Computed values

ωB97X-D3(BJ) gives the reactant complex of the gas-phase abstraction AlF3 + GeH3 → AlF2 + GeH3F (doublet) an entropy with respect to the infinitely separated reactants (298 K, 1 bar) of -123.1 J/(mol K), a r(Al–Ge) for the extra bond linking the two reactants of 2.79 Å, a Mayer bond order (MBO) of the additional Al–Ge bond linking the reactants of 0.37, a Hirshfeld charge of the first reactant fragment of -0.26 e and an α minus β electron population on the first reactant's atoms of 0.29.
ωB97X-D3(BJ) predicts that the product complex of the gas-phase protolysis Ir(acac)(CO)2 + HBr → IrBr(CO)2 + Hacac (singlet; Hacac: acetylacetone (enol), acac: acetylacetonate) has an entropy with respect to the infinitely separated reactants (298 K, 1 bar) of -128.6 J/(mol K) and a Hirshfeld charge of the first reactant fragment of 0.14 e.
ωB97X-D3(BJ) gives an intermediate of the gas-phase ligand exchange Ta((CH3)3CN)(N(CH3)2)3 + BH3 → TaH((CH3)3CN)(N(CH3)2)2 + BH2N(CH3)2 (singlet, with both the old and the new bonds) an entropy with respect to the infinitely separated reactants (298 K, 1 bar) of -162.6 J/(mol K), a r(Ta–B) for the extra bond linking the two reactants of 2.41 Å, a Mayer bond order (MBO) of the additional Ta–B bond linking the reactants of 0.28 and a Hirshfeld charge of the first reactant fragment of 0.20 e.
ωB97X-D3(BJ) predicts that the reactant complex of the gas-phase ligand exchange RhCl(PF3)2 + Al(C2H5)3 → Rh(C2H5)(PF3)2 + Al(C2H5)2Cl (singlet) has an entropy with respect to the infinitely separated reactants (298 K, 1 bar) of -214.6 J/(mol K), a r(Rh–Al) for the extra bond linking the two reactants of 2.41 Å, a Mayer bond order (MBO) of the additional Rh–Al bond linking the reactants of 0.58 and a Hirshfeld charge of the first reactant fragment of -0.01 e.
ωB97X-D3(BJ) gives the reactant complex of the gas-phase abstraction Al(CH3CH(CH3)O)(CH3)2 + Br → Al(CH3CH(CH3)O)(CH2)(CH3) + HBr (doublet) an entropy with respect to the infinitely separated reactants (298 K, 1 bar) of -121.9 J/(mol K), a r(Al–Br) for the extra bond linking the two reactants of 2.28 Å, a Mayer bond order (MBO) of the additional Al–Br bond linking the reactants of 1.07, a Hirshfeld charge of the first reactant fragment of 0.23 e and an α minus β electron population on the first reactant's atoms of 0.96.
ωB97X-D3(BJ) predicts that the reactant adduct in the vapor-phase protolysis step Sn(CH3)2(OH)2 + H2O → Sn(CH3)(OH)3 + CH4 (singlet) has an entropy with respect to the infinitely separated reactants (298 K, 1 bar) of -132.3 J/(mol K) and a Hirshfeld charge of the first reactant fragment of 0.01 e.
ωB97X-D3(BJ) predicts that the reactant adduct in the vapor-phase protolysis step YCl3 + HCOOH → Y(HCOO)Cl2 + HCl (singlet) has an entropy with respect to the infinitely separated reactants (298 K, 1 bar) of -156.7 J/(mol K) and a Hirshfeld charge of the first reactant fragment of -0.19 e.
ωB97X-D3(BJ) predicts that an intermediate of the gas-phase ligand exchange Ni(CH2CHCH2)Cp + SiH2I2 → NiCpI + SiH2ICH2CHCH2 (singlet, whose only reacting bonds are the old Ni-C and the new Ni-I) has an entropy with respect to the infinitely separated reactants (298 K, 1 bar) of -175.7 J/(mol K), a r(Ni–Si) for the extra bond linking the two reactants of 2.21 Å, a Mayer bond order (MBO) of the additional Ni–Si bond linking the reactants of 0.68 and a Hirshfeld charge of the first reactant fragment of 0.17 e.
ωB97X-D3(BJ) predicts that an intermediate formed when ScBr3 undergoes gas-phase ligand exchange with SiH2Cl2 to yield ScHBr2 and SiHBrCl2 (singlet, with both the old and the new bonds) has an entropy with respect to the infinitely separated reactants (298 K, 1 bar) of -164.5 J/(mol K), a r(Sc–Si) for the extra bond linking the two reactants of 2.83 Å, a Mayer bond order (MBO) of the additional Sc–Si bond linking the reactants of 0.21, a r(Sc–Cl) for the extra bond linking the two reactants of 2.55 Å, a Mayer bond order (MBO) of the additional Sc–Cl bond linking the reactants of 0.49 and a Hirshfeld charge of the first reactant fragment of -0.02 e.
ωB97X-D3(BJ) predicts that the reactant complex of the gas-phase abstraction Cu(dmap)2 + OH → Cu(CH3N(CH2)CH2CH(CH3)O)(dmap) + H2O (singlet; dmap: 1-dimethylamino-2-propoxide) has an entropy with respect to the infinitely separated reactants (298 K, 1 bar) of -161.3 J/(mol K), a r(Cu–O) for the extra bond linking the two reactants of 1.79 Å, a Mayer bond order (MBO) of the additional Cu–O bond linking the reactants of 1.05 and a Hirshfeld charge of the first reactant fragment of 0.28 e.
ωB97X-D3(BJ) predicts that the reactant complex of the gas-phase ligand exchange TaCp(CO)4 + AlH3 → TaH(CO)4 + AlH2Cp (singlet) has an entropy with respect to the infinitely separated reactants (298 K, 1 bar) of -134.4 J/(mol K), a r(O–Al) for the extra bond linking the two reactants of 2.09 Å, a Mayer bond order (MBO) of the additional O–Al bond linking the reactants of 0.35 and a Hirshfeld charge of the first reactant fragment of 0.25 e.
ωB97X-D3(BJ) gives the product complex of the gas-phase abstraction Rh(EtCp)(CO)2 + O → Rh(cyclo[C(CH2CH2)CHCHCHCH])(CO)2 + OH (triplet) an entropy with respect to the infinitely separated reactants (298 K, 1 bar) of -107.7 J/(mol K), a r(Rh–O) for the extra bond linking the two reactants of 2.30 Å, a Mayer bond order (MBO) of the additional Rh–O bond linking the reactants of 0.64, a Hirshfeld charge of the first reactant fragment of 0.44 e and an α minus β electron population on the first reactant's atoms of 1.65.